First-principles data

An O atom (bonded to 1 Ga and 2 Zn; 3.20 Å from the defect) at an O vacancy holding one H (charge -1; as H on metal; the missing O was bonded to 1 Ga and 2 Zn; nearest metals Zn at 1.8 Å, Zn at 2.5 Å, Ga at 2.7 Å, Zn at 3.4 Å and Ga at 3.8 Å) in amorphous InGaZnO4 with a low mass density of 5.53 g cm⁻³ was studied in r2SCAN (remark: not checked against measurements; a learned potential made the glass; metals trap two of the electrons, and in HSE06 such forms are almost never as stable as charge +1; without the cell's charged background, about 0.2 eV higher per unit of positive charge; with the core hole its sign may differ), where its O 1s BE shift (initial state only) vs. mean O BE of the defect-free film equals -0.38 eV and its defect-induced initial-state shift in the O 1s binding energy of the same atom equals 0.08 eV.